HSE06 hybrid DFT run on half-Heusler TiPdGe, +1.5% biaxial strain in (110), no Poisson relaxation finished: calculated bandgap = 0.90 eV
HSE06 hybrid DFT run on rhombohedral MnPbO3 (space group R-3, rhombohedral) (remark: doubtful: it relaxed to a cell whose proportions differ from the given one's by over 8%) finished: lowest optical-branch frequency at the BZ center (negative for an imaginary mode) = 84.28 cm-1
BEEF-vdW run on ZrHf2S2Se4 (space group C2) (remark: doubtful) finished: me* = 0.58 m_0
TPSS run on MoGeSi (space group I4mm) finished: cell volume per atom = 14.1 A^3/atom
HSE06 hybrid DFT run on rhombohedral Cs2RbZn3H9 (space group R-3m, rhombohedral) finished: calculated bandgap = 0.73 eV
r2SCAN meta-GGA run on tetragonal Zr2CoAl8 (space group P4/mmm, tetragonal) finished: E_f = -0.51 eV atom⁻¹
HSE06 hybrid DFT run on ZrNbRu (space group I4mm) finished: cell volume per atom = 17.5 A^3/atom
HSE06 hybrid DFT run on tetragonal LiCuGa2Se4 (space group I-42m, tetragonal), +0.5% uniaxial strain parallel to [100] finished: calculated bandgap = 1.58 eV
MACE-MPA-0 (machine-learned potential) run on orthorhombic RuPd5GeSi2 (space group Amm2, orthorhombic) finished: lowest optical-branch frequency at the BZ center (negative for an imaginary mode) = 35.24 cm-1
HISS+SOC run on trigonal V2Mo (space group P-3m1, trigonal) finished: D(E) averaged from about 0.2 eV below to about 0.2 eV above EF = 0.662 states/eV per atom, mean carrier speed at the Fermi energy = 4.707 10⁵ m/s
r2SCAN meta-GGA run on monoclinic TiCuGa2 (space group C2/m, monoclinic) finished: cell parameter a = 5.511 Å, b = 5.510 Å, c = 3.755 Å, density ρ = 7.307 g/cm³, average nearest-neighbour interatomic distance = 2.705 Å, average distance between Cu and its 12 nearest neighbours = 2.722 Å
DFT (PBEsol) run on tetragonal Au2InGaS4 (space group I-4, tetragonal) finished: cell volume per atom = 22.1 A^3/atom
DFT (PBEsol) run on rhombohedral BiFeO3, biaxially strained by -2% in the (10-10) plane (remark: without LO-TO splitting) finished: top zone-centre optical mode = 572 cm-1; vs experiment: unstrained BiFeO3 (R3c): highest zone-centre phonon = 598.84 cm⁻¹ (E mode, highest Raman-active mode)
r2SCAN meta-GGA run on Mg3HgS3Se (space group Cm) finished: me* = 0.22 m_0
DFT (PBEsol) run on tetragonal Mg9InSn2 (space group P4/mmm, tetragonal) finished: E_f = -0.15 eV atom⁻¹
MACE-MPA-0 (machine-learned potential) run on rhombohedral Sc2MgO4 (space group R3m, rhombohedral) finished: E_f = -3.34 eV atom⁻¹
r²SCAN+D4 run on tetragonal LiSr2CuO4 (space group P4/mmm, tetragonal) (remark: doubtful) finished: one-third of the trace of the high-frequency dielectric tensor = 4.566, n∞ (orientational average) = 2.137
r2SCAN meta-GGA run on orthorhombic MgTiN2 (space group Pmmn, orthorhombic) finished: hole conductivity effective mass (directional harmonic mean) = 0.568 m_0
r²SCAN+D3(BJ) run on monoclinic Cu2Se (space group C2/m, monoclinic) finished: calculated bandgap = 0.00 eV; vs experiment: Cu2Se (fluorite, Fm-3m): band gap = 1.2 eV (300 K, direct, uncertain)
HSE06 hybrid DFT run on orthorhombic Ta2Au (space group Fmmm, orthorhombic), lattice fixed to that of Ta2Pd finished: lowest optical-branch frequency at the BZ center (negative for an imaginary mode) = 82.04 cm-1
r2SCAN meta-GGA run on orthorhombic Hg5SeTe4 (space group Imm2, orthorhombic) (remark: without LO-TO splitting) finished: top zone-centre optical mode = 157 cm-1
HSE06 hybrid DFT run on triclinic KYIn2I2Cl4 (space group P1, triclinic) finished: mean nearest-neighbour (NN) separation for iodine = 3.074 Å
DFT-LDA run on trigonal AgPbIrH6 (space group P3m1, trigonal) finished: hole conductivity effective mass (directional harmonic mean) = 0.659 m_0
DFT (PBEsol) run on tetragonal Ni2GaSi (space group P4/mmm, tetragonal) finished: C13 = 150.3 GPa, C33 = 211.3 GPa, C44 = 64.76 GPa, ħω_p (directional average) = 5.912 eV, bare in-plane plasma frequency ωp,ab = 6.347 eV, c-axis Drude plasma frequency = 4.928 eV